Computed values

compound & symmetry & case & theory & remark & result & measured \\
\hline
(001)-oriented VMo2 surface & I4/mmm & 9.2 Å thick & DFT (LDA) & doubtful: it includes the strain energy of another functional's geometry & surface energy 4.11 J/m² & - \\
Sc4BiAsSe2 & P2/m & - & vdW-DF-cx & - & density of states within about 0.4 eV of the Fermi level 0.464 states/eV per atom & - \\
NbWCo6 & Pmm2 & - & DFT (PBEsol) & - & calculated band gap 0.00 eV & - \\
laurionite-type BaHOI & - & Rb_Ba, sublattice concentration 1/8 & SOGGA & - & calculated widest gap near the Fermi level 3.804 eV; calculated gap between filled and empty levels 0.000 eV & - \\
Ti2FeIr2CuAl2 & P-4m2 & Zn_Cu, sublattice concentration 1/4 & DFT (PBEsol) & - & density of states within about 0.4 eV of the Fermi level 0.557 states/eV per atom & - \\
NbAs & I4_1md & - & rVV10 & - & calculated gap between filled and empty levels 0.000 eV & - \\
(11-20)-oriented CdAlSbSe surface & R3m & 15.2 Å thick & DFT (r2SCAN) & - & calculated smallest direct gap 1.387 eV & - \\
(110)-oriented Sr3Ca4Zn surface & P4/mmm & 5.5 Å thick & DFT (PBEsol) & - & density of states within about 0.2 eV of the Fermi level 1.203 states/eV per atom & - \\
(100)-oriented Cs2PbCl2At2 surface & I4/mmm & 8.5 Å thick & hybrid DFT (HSE06) & - & surface energy 0.13 J/m² & - \\
Pb6SeTe5 & Pmmm & neutral V_Pb (site 2 of 4), 24-atom supercell, elemental reference states & r²SCAN+rVV10 & doubtful: it includes the strain energy of another functional's geometry & defect formation energy 2.47 eV & - \\
ordered Ga0.25Al0.75As0.75Sb0.25 & Amm2 & Sn_Al (next to 2 As and 2 Sb), sublattice concentration 1/12 & BEEF-vdW & doubtful: it includes the strain energy of another functional's geometry & substitution energy 1.37 eV & - \\
chalcopyrite CuAlSe2 & I-42d & Ti substituting for Cu, 1 in 10 & r²SCAN+D3(BJ) & doubtful: the moment doesn't fit the electron count, so bands are partly filled on this k-mesh & net spin moment of the cell 2.69 μB; largest spin moment on one atom 1.726 μB & - \\
Ag2MnAlS4 & I-4 & neutral V_Ag (site 2 of 2), 32-atom supercell, elemental reference states & MS-PBEl & doubtful: it includes the strain energy of another functional's geometry & defect formation energy 0.89 eV & - \\
CuNiZn2Si & P2/m & - & r²SCAN+rVV10 & doubtful & density of states within about 0.4 eV of the Fermi level 0.242 states/eV per atom & - \\
ordered CrSeCl0.5I0.5 & Pmm2 & Br_I, sublattice concentration 1/4 & r²SCAN+rVV10 & - & lattice constant a 3.626 Å; lattice constant b 5.024 Å; lattice constant c 7.922 Å; mean distance from the doped site to its 2 nearest neighbours 2.505 Å; change in volume per atom -1.163 % & - \\
La2NiGaSi2 & Imm2 & (100) surface, 6.2 Å film & HSE03 & - & density of states within about 0.2 eV of the Fermi level 0.679 states/eV per atom & - \\
In4N3P & Pm & neutral V_N (site 1 of 3), 32-atom supercell, elemental reference states & r²SCAN+D3(BJ) & - & defect formation energy 1.25 eV & - \\
SiO2 & P6_322 & - & rSCAN & - & calculated widest gap near the Fermi level 6.147 eV; calculated gap between filled and empty levels 6.147 eV & SiO2 (amorphous, fused silica): band gap 9.0 eV (298 K) \\
half-Heusler TaCoSn & - & - & DFT (PBEsol) & - & mean electron mass 1.20 electron masses & - \\
Ir2MnTe6 & C2/m & (010) surface, 5.9 Å film & hybrid DFT (HSE06) & - & work function 4.97 eV & - \\
(100)-oriented La4CoTe2 surface & I4/mmm & 4.8 Å thick & DFT (r2SCAN) & - & surface energy 0.64 J/m² & - \\
(100)-oriented Pt7Ga2Sn surface & I4/mmm & 6.1 Å thick & mBEEF & - & density of states within about 0.2 eV of the Fermi level 0.552 states/eV per atom & - \\
La4PS3 & I4/mmm & - & DFT (PBEsol) & - & elastic Debye temperature 324.4 K & - \\
Zn2SiGeP4 & I-4 & - & HSE12s & - & calculated band gap 1.97 eV & - \\
(110)-oriented SrCaSi surface & F-43m & 12.9 Å thick & DFT (PBEsol) & - & calculated smallest direct gap 0.341 eV & - \\
Pt5Cu4 & P1 & - & BEEF-vdW & - & density of states within about 0.4 eV of the Fermi level 0.798 states/eV per atom & - \\
LaCu2SnSb & - & (110) slab, thickness ≈ 9 Å, indexed as {100} in the underlying tetragonal cell, Au substituted for the outermost Cu & optPBE-vdW & - & work function 4.11 eV & - \\
(001)-oriented TiMnSb surface & P4/nmm & 6.0 Å thick & WC & - & density of states within about 0.2 eV of the Fermi level 0.433 states/eV per atom & - \\
ordered ScIn0.8Ga0.2 & P4/mmm & - & DFT (LDA) & - & calculated band gap 0.00 eV & - \\
MgSc5Ni4 & P4/mmm & (110) surface, 4.5 Å film & hybrid DFT (HSE06) & doubtful: it includes the strain energy of another functional's geometry & surface energy 1.20 J/m² & - \\
(001)-oriented ScAgSe2 surface & P2_12_12_1 & 19.6 Å thick & DFT (r2SCAN) & - & ionization potential 5.99 eV & - \\
Li3Hg2In3S8 & P-4 & - & DFT (r2SCAN) & - & elastic constant C33 59.59 GPa; elastic constant C44 25.77 GPa; Poisson's ratio (Hill average) 0.333; longitudinal speed of sound in a polycrystal 3.839 km/s; transverse speed of sound in a polycrystal 1.921 km/s; elastic Debye temperature 223.6 K & - \\